DFT-HSE06 gives Y3RuI3 (space group P21/m, no. 11) a calculated electronic band gap of 0.00 eV.